Computed values

With r²SCAN with semicore states, we obtain for a Ga atom (bonded to 4 O at 1.78 to 1.94 Å) in InGaZnO$_4$ in the amorphous state (defect-free, melt-quenched sample 1) (remark: such values missed their lab check; a learned potential made the glass) a gallium-71 quadrupolar coupling C_Q of 26.2 MHz.

Calculations on a Cl atom (in AlCl3HHfO2; bonded to Hf; one of 2 alike) of the adsorbed product of the step Al-O-H* + HfCl4 → Al-O-HfCl3* + HCl (earlier: AlMe3 monomer binds at O-H and loses Me as CH4, then H2O replaces the grafted group's Me with OH, releasing CH4 (twice)) on α-cristobalite SiO2(101) with 4.9 single silanols per nm² (coverage 0.61 per nm²) with r²SCAN ΔSCF on r²SCAN+rVV10 geometries (remark: not checked against measurements; the product may have lower forms) yield a Cl 2p3/2 CLS vs. Hf-bonded Cl in gas-phase HfCl$_4$ of -1.80 eV, an initial-state component of the Cl 2p3/2 binding energy shift with respect to Cl bound to Hf in gaseous HfCl$_4$ of -1.12 eV and a final-state component ΔE$_{final}$ of the Cl 2p3/2 shift from Cl bonded to Hf in HfCl$_4$ gas of -0.68 eV.

Calculations on substitutional selenium on the oxygen site in monoclinic hafnium oxide (0 charge state, on the oxygen site with 3 hafnium neighbors between 2.04 and 2.14 Å) with r2SCAN (remark: such values missed their lab check) yield an initial-state chemical shift of the oxygen 1s binding energy for one atom 3.1 Å from the centre of the defect, referenced to the perfect lattice of 0.16 eV, an initial-state chemical shift of the oxygen 1s binding energy for one atom 3.2 Å from the centre of the defect, referenced to the perfect lattice of 0.05 eV, an initial-state chemical shift of the oxygen 1s binding energy for one atom 3.9 Å from the centre of the defect, referenced to the perfect lattice of 0.20 eV, an initial-state chemical shift of the oxygen 1s binding energy for one atom 4.1 Å from the centre of the defect, referenced to the perfect lattice of 0.19 eV, an initial-state chemical shift of the oxygen 1s binding energy for one atom 4.3 Å from the centre of the defect, referenced to the perfect lattice of 0.30 eV and an initial-state chemical shift of the oxygen 1s binding energy for one atom 4.4 Å from the centre of the defect, referenced to the perfect lattice of 0.17 eV.

With RPBE//rev-vdW-DF2, we obtain for the reaction CHCH$_2$OH* + O* → CCH$_2$OH* + OH* on the Ru(0001) surface an activation energy relative to the separately adsorbed reactants of 1.44 eV.